Within r2SCAN, Ca1 F8 Na2 Zr1 in I-4 is found to have an electronic part of the relative permittivity (ε_el) of 2.16, a lowest optical phonon frequency of 32 cm^-1 and a highest phonon frequency of 530 cm^-1.
Al2 Be1 O4 in R32 was studied in r2SCAN, where its electronic part of the relative permittivity (ε_el) equals 2.26, its min. optical phonon freq. (Γ point) equals 143 cm^-1 and its highest phonon frequency at Γ with the non-analytical term correction equals 1156 cm^-1.
Ba1 K1 O4 V1 in Pnma was studied in r2SCAN, where its electronic part of the relative permittivity (ε_el) equals 3.19, its lowest optical phonon frequency equals -7 cm^-1 and its highest phonon frequency at Γ with the non-analytical term correction equals 910 cm^-1.
Within HSE06, KAsO2 in Ama2 is found to have an electronic part of the relative permittivity (ε_el) of 2.86, a min. optical phonon freq. (Γ point) of 28 cm^-1 and a highest phonon frequency at Γ with the non-analytical term correction of 869 cm^-1.
calcite-type AlBO₃ in R-3c was studied in r2SCAN, where its electronic part of the relative permittivity (ε_el) equals 3.04, its lowest optical phonon frequency equals 322 cm^-1, its highest phonon frequency at Γ with the non-analytical term correction equals 1452 cm^-1 and its dielectric factor 1/ε∞ − 1/ε0 in the Fröhlich coupling equals 0.207.
Bi1 O4 Ta1 in Pnna was studied in HSE06, where its electronic part of the relative permittivity (ε_el) equals 4.95, its min. optical phonon freq. (Γ point) equals 37 cm^-1 and its highest phonon frequency at Γ with the non-analytical term correction equals 915 cm^-1.
Within r2SCAN, Li2 N2 Zr1 in P-3m1 is found to have an electronic part of the relative permittivity (ε_el) of 6.81, a min. optical phonon freq. (Γ point) of 199 cm^-1, a highest phonon frequency at Γ with the non-analytical term correction of 694 cm^-1, a lowest polar phonon frequency of 199 cm^-1 and a birefringence Δn at zero frequency of 3.46.
Within r2SCAN, Be3 O4 Sr1 in R3 is found to have an electronic part of the relative permittivity (ε_el) of 3.00, a lowest optical phonon frequency of 159 cm^-1, a highest phonon frequency at Γ with the non-analytical term correction of 1120 cm^-1 and a dielectric factor 1/ε∞ − 1/ε0 in the Fröhlich coupling of 0.213.
Within r2SCAN, Bi1 Ga1 O3 in Pm is found to have an electronic part of the relative permittivity (ε_el) of 5.09, a min. optical phonon freq. (Γ point) of 59 cm^-1, a highest phonon frequency at Γ with the non-analytical term correction of 696 cm^-1 and a mean infrared-active phonon frequency of 66 cm^-1.
N2 S1 Th2 in P-3m1 was studied in r2SCAN, where its electronic part of the relative permittivity (ε_el) equals 7.06, its min. optical phonon freq. (Γ point) equals 99 cm^-1, its highest phonon frequency at Γ with the non-analytical term correction equals 609 cm^-1 and its mean infrared-active phonon frequency equals 243 cm^-1.
langbeinite-type Cs₂Mg₂W₃O₁₂ was studied in r2SCAN, where its electronic part of the relative permittivity (ε_el) equals 2.84, its min. optical phonon freq. (Γ point) equals 35 cm^-1 and its highest phonon frequency at Γ with the non-analytical term correction equals 988 cm^-1.
Nb1 O6 Re1 in R3 was studied in r2SCAN, where its electronic part of the relative permittivity (ε_el) equals 5.73, its lowest optical phonon frequency equals 54 cm^-1, its highest phonon frequency at Γ with the non-analytical term correction equals 1033 cm^-1 and its spectral width with ε′ < 0 between 770 and 1250 cm⁻¹ equals 136 cm^-1.
Na2Sb(AsF6)F6 in P312 was studied in r2SCAN, where its electronic part of the relative permittivity (ε_el) equals 1.88, its min. optical phonon freq. (Γ point) equals 50 cm^-1 and its highest phonon frequency at Γ with the non-analytical term correction equals 743 cm^-1.
Ag1 Cu1 I4 Tl2 in I-42m was studied in r2SCAN, where its electronic part of the relative permittivity (ε_el) equals 6.43.
Ce2 N3 Na1 in Immm was studied in r2SCAN, where its electronic part of the relative permittivity (ε_el) equals 9.55, its min. optical phonon freq. (Γ point) equals 119 cm^-1, its highest phonon frequency at Γ with the non-analytical term correction equals 542 cm^-1 and its mean infrared-active phonon frequency equals 173 cm^-1.
Er1 O6 Sc3 in Pcca was studied in PBEsol, where its electronic part of the relative permittivity (ε_el) equals 4.51, its min. optical phonon freq. (Γ point) equals 84 cm^-1, its highest phonon frequency at Γ with the non-analytical term correction equals 683 cm^-1 and its mean infrared-active phonon frequency equals 323 cm^-1.